* HgBi2 [P6/mmm]: DFT (LDA) (remark: without LO-TO splitting) highest Γ-point phonon frequency 88 cm-1